Q: What does r2SCAN meta-GGA give for Li₂PbS₂Se₂Sn [C2]?
A: The average distance from Li to its 4 nearest neighbors is 2.544 angstrom.